Computed values

compound, space group, system, method, remark, result
bare α-Al2O3(0001), -, "Co atom (bonded to 5 C and Co, and to Al of the surface) of intact adsorbed dicobalt hexacarbonyl tert-butylacetylene, coverage 0.73 per nm²", r2SCAN+rVV10, a bond of the surface opens, length of the shortest cobalt–carbon bond 1.75 Å; maximum bond distance r_max(Co–C) 1.96 Å; bond length d(Co-Co) 2.48 Å; Co(adsorbate)-Al(surface) bond distance 2.68 Å; height h above the top non-H atom of the adsorbate-free slab 3.0 Å
alpha-molybdenum monoboride, -, "(100) single crystal, in-plane transport perpendicular to [010], fully diffuse surface scattering (p = 0)", r2SCAN + a Boltzmann size-effect model, not checked against measurements; its bulk resistivity comes from a calculation that missed its lab check, "film resistivity ρ at t = 5 nm, T = 295 K 30.5 μΩ-cm; film resistivity ρ at t = 10 nm, T = 295 K 23.6 μΩ-cm; film resistivity ρ at t = 20 nm, T = 295 K 19.8 μΩ-cm"
reaction CHOH* → CH* + OH* on Mo/Si-terminated tetragonal MoSi2(110), -, -, r2SCAN+rVV10//rev-vdW-DF2, the same calculation in rev-vdW-DF2 missed its lab check, activation barrier relative to the adsorbed reactant 0.13 eV
the second transition state in the aqueous cleavage of the Si-Si bond of SiF3-Si(OH)3 (a cluster model of silicon) by F⁻, -, "3 further explicit waters, etchant at 1 mol/L, associative path; at this point: Si-O forms and H transfer", B3LYP-D4/C-PCM, -, d(Si–Si) for the bond to the leaving group 2.404 Å; modulus of the imaginary frequency ω_i 311 cm⁻¹; Si-O distance (forming bond) 1.881 Å; bond angle between the attacking and departing groups 84 °
α-cristobalite SiO2(101) slab bearing 4.9 single silanols (≡Si-OH) per square nanometer of surface, -, "band of the rock of CH2 bonded to two C (mixed with the rock of CH3 bonded to C; one mode per cell) at the reacting site before the step O-Ru(EtCp)* + N2H4 → O-Ru(NHNH2)* + EtCpH (earlier: Ru(EtCp)(dmpd) binds at O-H and loses dmpd as Hdmpd; dmpd = 2,4-dimethylpentadienyl), 1.6 nm² supercell", r2SCAN+rVV10, such values missed their lab check in r2SCAN+rVV10, ω_harm 789 cm⁻¹; harmonic wavenumber after deuteration (H → D) 603 cm⁻¹
reaction 5 TaI5(g) + 3 N2H4(g) → Ta5N6(s) + 6 H2(g) + 25/2 I2(g), -, -, RPBE//rev-vdW-DF2, "this method missed its lab check, putting depositions too far uphill", ΔE_elec of reaction 5.25 eV; Gibbs free energy of reaction at 200 °C and 1 bar partial pressure of each gas -1.96 eV; Gibbs free energy of reaction at 300 °C and 1 bar partial pressure of each gas -3.10 eV; Gibbs free energy of reaction at 400 °C and 1 bar partial pressure of each gas -4.24 eV
platinum, Fm-3m, "He trapped at a vacancy, 1 bar He, equilibrium vacancies, compound phases excluded", r2SCAN, "not checked against measurements; run without spin, though r2SCAN would give the crystal moments", log10 of the helium solubility (atoms per host atom) at 100 °C -31.1; log10 of the helium solubility (atoms per host atom) at 400 °C -20.0; log10 of the helium solubility (atoms per host atom) at 800 °C -14.8
ordered Ga0.125Al0.875N, Cm, "point defect B_Ga, alloy with an ordered atomic arrangement", r2SCAN with HSE06 band edges + a polaron self-interaction correction, such peaks were too low in GaN, PL band maximum ħω_max for radiative capture of a CBM electron in charge state +1 3.13 eV